compound, system, functional, remark, d(F–In_ads) [Å]
"Si(100)-(2×1), with one F on each dimer atom", "surface F atom (bonded to In of the adsorbate; 1.1 Å below the adsorbate-free surface's top heavy atom) beside reacted InMe3 (split into C2H6FIn (with F from the slab, with no bond to the surface) and CH3 (on Si)), coverage 0.85 per nm²", r2SCAN+rVV10, other products may be lower, 2.11